When a phosphorus atom occupying a nitrogen lattice site (site 2 of 4) in Zr7C3N4 in Cm (1 in 12) is calculated with r²SCAN, the a-axis lattice constant is 5.730 Å, the b lattice parameter is 3.309 Å, the lattice constant c is 19.02 Å, the average distance from the dopant site to its 6 nearest neighbors is 2.487 Å and the ΔV_atom/V_atom is 2.449 %.
We ran PBEsol on a neutral Al-on-Sc antisite (site 1 of 3) in Sc4In3AlN8 in Pmm2 (32-atom cell) and found that its theoretical largest spacing between adjacent energy levels near the Fermi level is 0.482 eV and its theoretical E_LUMO − E_HOMO is 0.482 eV.
When a sulfur atom occupying a nitrogen lattice site in Mn3SnN in Pm-3m (1 in 7) is calculated with r²SCAN (remark: doubtful), the ΔE_sub is 0.4 eV.
We ran r²SCAN on a (010)-oriented surface of Cr2Fe in Fmmm (9.7 Å film) (remark: doubtful: the cells may be in different spin or electronic states, so their differences needn't come from the stated change) and found that its workfunction is 4.6 eV.
We ran BEEF-vdW on a platinum atom occupying a copper lattice site in Ag3CuCo2Sn2 in R-3m (1 in 4) (remark: doubtful) and found that its total spin moment per cell is 4.479 Bohr magnetons.
When a copper atom occupying a calcium lattice site in pyrochlore calcium pyroniobate (1 in 8) is calculated with GAM, the total spin moment per cell is 0.999 Bohr magnetons and the maximum atom-resolved spin moment is 0.539 Bohr magnetons.
We ran PBEsol on a (110)-oriented surface of LiCaCoH6 in F-43m (7.1 Å film) and found that its γ_surf is 0.6 J m⁻².
We ran r2SCAN+D3(BJ) on a selenium atom occupying a silver lattice site in 3R-silver indium oxide (1 in 16) and found that its total spin moment per cell is 1 Bohr magnetons and its maximum atom-resolved spin moment is 0.252 Bohr magnetons.
When Au4Sn2Sb in P21/m is calculated with PBEsol, the DOS within ~0.4 eV of EF is 0.420 states/eV per atom.
When a neutral missing arsenic atom (site 2 of 3) in InGa4As5 in I-4m2 (30-atom cell, from the pure elements) is calculated with PBEsol, the defect formation enthalpy ΔHf is 3.0 eV.
When a freestanding sheet of SnZnTe2 in P63mc (3 layers) is calculated with HISS, the theoretical VBM–CBM gap is 0.0 eV.
When a freestanding sheet of Sn3Ge2S2Se8 in Cm (1 layer) is calculated with HSE06+D3 (remark: doubtful), the VBM depth below vacuum is 6.4 eV.
We ran r²SCAN on a (0001)-oriented surface of TaNb2Co9 in R-3m (6.2 Å film) (remark: doubtful) and found that its γ_surf is 2.5 J m⁻².
When SnSi7C2Ge6 in Imm2 is calculated with HISS, the DOS within ~0.4 eV of EF is 0.093 states/eV per atom.
When a freestanding sheet of TiSnSe4 in P2/c (2 layers) is calculated with HSE06+D3, the VBM depth below vacuum is 6.3 eV.
When BaMg5Pt2 in Immm is calculated with HISS, the theoretical VBM–CBM gap is 0.0 eV.